Calculated properties

Task: estimate the r2SCAN result for the zirconium iron osmium boride ZrFe2OsB2 (Cmmm, #65) (remark: doubtful: it includes the strain energy of another functional's geometry).
Answer: ZrFe3B2–ZrOs3B2 mixing energy (P6/mmm endmembers as reference) -52.28 meV per atom